Computed values

Pca2₁ HfO2 with 3.12% Mg on cation sites, compensated by vacancies on 1.56% of O sites, biaxially strained (+2%) (001) film, one Hf31MgO63 special quasi-random supercell, monodomain state, direction 1 the long axis and direction 3 the polar axis, with P measured from fluorite by DFT-LDA (remark: not checked against measurements) -> piezoelectric charge constant d33,f of a clamped film, perpendicular to the film plane -5.31 pm/V
H-terminated Si(100)-(2×1), one H per dimer atom, etch step (*Ge)2(*SiH)SiF + HF(g) + H2O(g) → (*Ge)(*SiH)SiF2 + *GeH + H2O(g) (HF breaking the Si-Ge back bond, with H2O as the proton's relay; Ge in place of two of the site's Si neighbours), surface area of 1.18 nm² per cell by HSE06-D3(BJ)//r2SCAN+rVV10 (remark: r2SCAN+rVV10 missed its lab check on barriers; a higher saddle may lie on the way; the saddle covers only a later part of the step; the saddle covers only part of the step) -> reverse activation energy from the adsorbed products 1.24 eV
formation of GeCl(OH)2(SiH3) and SiH4 from HCl and Ge(OH)2(SiH3)2 in aqueous solution, purely implicit solvation in pure water, undissociated molecules at 1 M by LC-ωPBE-D3(BJ)/SMD//B3LYP-D4 (remark: checked against only a few measurements) -> free energy of reaction ΔGr (T = 25 °C) -68.9 kJ mol⁻¹
solute Co atom at the [001] symmetric tilt CSL boundary Σ17(410) in fcc Cu, one solute per 0.79 nm² of boundary area by GGA-PBEsol (remark: only its sign in r2SCAN was checked against measurements) -> Rice-Wang strengthening energy per solute atom (positive = strengthening, negative = embrittling), solute left at its as-cleaved site 0.26 eV
cyclo[CCHCHCHCHCH] adsorbed on Si-terminated C54-TiSi2(111) precovered with 18.4 Si per nm², in-plane cell area 1.36 nm² by r2SCAN+rVV10//rev-vdW-DF2 (remark: the same calculation in rev-vdW-DF2 missed its lab check on clean surfaces; the surface itself rearranges; the layer rearranges into a lower form than its reference; an adsorbed state may be short-lived; the layer is metastable) -> formation energy ΔEf with respect to gaseous CH4 and H2 6.19 eV, adsorption energy penalty vs. the clean surface (positive = weaker binding) -0.84 eV
free-standing h-BN monolayer with an Mg adatom by dielectric-dependent range-separated hybrid r2SCAN (remark: such values missed their lab check) -> (+1/0) thermodynamic transition level above the valence band edge 2.53 eV, vacuum-aligned ε(+1/0) -5.31 eV
H-MoSTe/MoSe2 van der Waals bilayer with AbA CbC stacking (Janus monolayer on top, ordered S-Mo-Te upward), stacking listed bottom to top, anions in uppercase, layers strained to a common in-plane lattice constant by optB86b-vdW (remark: not checked against measurements; sensitive to the choice of valence shells) -> energy measured from that of the AbA BaB registry 7.52 meV per unit cell, d_int (distance between the layers' facing atomic planes) 3.067 Å
gas-phase dissociative electron attachment e⁻ + Hf(EtCp)(NMe2) → Hf(NMe2) + EtCp⁻ by PBE0-D3(BJ)//ωB97X-D3(BJ) (remark: not checked against measurements) -> reaction threshold energy from thermochemistry at 0 K 2.50 eV
bare TiN(100) slab, reaction GaMe3 → C3H8Ga* + H* (by C-H scission, on the surface's metal atoms; GaMe3 = trimethylgallium), A = 1.16 nm² per cell by r2SCAN+rVV10 -> Bader charge on the reacting C atom in the transition state -0.73 e, Bader charge on the reacting H atom in the transition state -0.25 e
perovskite CaTiO3 with 2 La for Ca and 2 Sc for Ti in 8 formula units, one quasi-random cell, stress-free, space group P1, pseudocubic axes a ≤ b ≤ c, single domain at 0 K and fixed strain by r2SCAN+rVV10 with PBEsol's Born charges and ε∞ (remark: this method missed its lab check; the perovskite cell's tilts and polarity may come from its cation order; functionals disagree on how polar it is; the cell is polar, so this may be a frozen ferroelectric's response; r2SCAN+rVV10 overestimates undoped CaTiO3's permittivity) -> average total (electronic + ionic) dielectric constant 139, static k-value in the a direction 280, b-axis static dielectric constant 80.8, static dielectric tensor component εcc 57.3
gas-phase reaction Sc(NiPr2)3 → Sc(NiPr2)2 + NiPr2 by ωB97M-V//PBE0-D3(BJ) (remark: not checked against measurements) -> BDE_298 380.8 kJ mol⁻¹, G(products) − G(reactants) at 298 K and 1 bar 311 kJ mol⁻¹, G(products) − G(reactants) at 500 K and 1 bar 264 kJ mol⁻¹, G(products) − G(reactants) at 700 K and 1 bar 218 kJ mol⁻¹
amorphous In-Ga-Zn oxide (In:Ga:Zn = 2:1:2), Ga atom (bonded to 4 O; 3.63 Å from the defect) at an O vacancy (charge +2; the missing O was bonded to 3 In; nearest metals In at 2.2 Å, In at 2.9 Å, In at 3.0 Å, Zn at 3.1 Å and Ga at 3.6 Å) by r²SCAN (remark: such values missed their lab check; a learned potential made the glass) -> ⁷¹Ga NMR quadrupolar coupling parameter C_Q 16.3 MHz, asymmetry parameter of the nuclear quadrupole interaction 0.49